Calculated properties

We ran r2SCAN on the (001) surface plane of monoclinic Ga3Pd2Mg2 (C2/m) (18.6 Å thick) and found that its electron work function is 4.25 eV.
When the (110) surface plane of orthorhombic Ni2YLaGe4 (Amm2) (5.9 Å thick) is calculated with HSE06, the electron work function is 3.82 eV.
When the (110) surface of Ni2CuSb (Fm-3m) (10.4 Å film) is calculated with BLYP, the electron work function is 4.10 eV.
When the (100) surface of ScAu8Ga2 (P-1) (9.9 Å film) is calculated with PBEsol, the electron work function is 4.86 eV.
When the (11-20) surface of Ni3Fe (R-3m) (6.2 Å film) is calculated with PBEsol, the electron work function is 4.51 eV.
We ran PBEsol on the (110) surface plane of monoclinic In3Ag8 (C2/m) (7.4 Å thick) and found that its electron work function is 4.36 eV.
When the (101) surface plane of tetragonal NiPd5 (P4/mmm) (10.6 Å thick) is calculated with WC, the electron work function is 4.76 eV.
When the (100) surface plane of tetragonal Ru2YbGe2 (I4/mmm) (8.4 Å thick) is calculated with LDA, the electron work function is 4.51 eV.
When the (10-10) surface plane of hexagonal Al3ZnMg3 (P6_3/m) (13.7 Å thick) is calculated with r2SCAN, the electron work function is 3.82 eV.
We ran WC on the (001) surface plane of monoclinic Pt2La5 (C2/c) (3.6 Å thick) and found that its electron work function is 1.71 eV.
We ran HSEsol on the (010) surface of LiAuP2 (C2/m) (11.3 Å film) and found that its electron work function is 5.01 eV.
When the (11-20) surface of Y2BiTe (R-3m) (4.4 Å film) is calculated with HSE06, the electron work function is 3.23 eV.
We ran BEEF-vdW on the (010) surface plane of orthorhombic CdPt2Ca2 (Immm) (5.8 Å thick) and found that its electron work function is 3.90 eV.
When the (101) surface plane of tetragonal SnGaMg4 (P4/mmm) (7.6 Å thick) is calculated with HSE06, the electron work function is 3.89 eV.
When the (11-20) surface of TiSe (P-6m2) (8.4 Å film) is calculated with r²SCAN-L, the electron work function is 3.83 eV.
When the (100) surface plane of B19 RhMo (Pmma) (8.8 Å thick) is calculated with PBEsol, the electron work function is 4.77 eV.
We ran HISS on the (001) surface of YPo (Fm-3m) (15.6 Å film) and found that its electron work function is 3.29 eV.
We ran HSE06 on the (001) surface plane of cubic PoSe3 (Im-3m) (11.7 Å thick) (remark: doubtful) and found that its electron work function is 5.20 eV.
We ran vdW-DF-cx on the (100) surface plane of tetragonal TiSiSb (P4/nmm) (9.0 Å thick) and found that its electron work function is 4.14 eV.
We ran HSE06 on the (110) surface of Au2AgAl (P4/mmm) (6.6 Å film) and found that its electron work function is 4.55 eV.
We ran LDA on the (11-20) surface plane of hexagonal Zr4C2TeSe (P-6m2) (6.9 Å thick) and found that its electron work function is 4.10 eV.
When a slab cut parallel to the (001) plane of SnZnCa (~8 Å thick, indexed on the ordered crystal's axes, outermost Ca replaced by La) is calculated with HSE06 (remark: doubtful: this k-mesh is coarse for a metal), the electron work function is 2.45 eV.
When the (110) surface plane of tetragonal Ni2Fe (I4/mmm) (8.7 Å thick) is calculated with LDA, the electron work function is 5.04 eV.
When the (001) surface plane of tetragonal MoV2O6 (P4_2/mnm) (16.5 Å thick) is calculated with r2SCAN, the electron work function is 4.20 eV.